At the DFT (LDA) level, monoclinic V4I3Br5 [Cm] (remark: not the ground state; doubtful: it includes the strain energy of another functional's geometry) shows an energy relative to the composition-weighted average of VI2 and VBr2 in their P-3m1 forms of 13.16 meV atom⁻¹.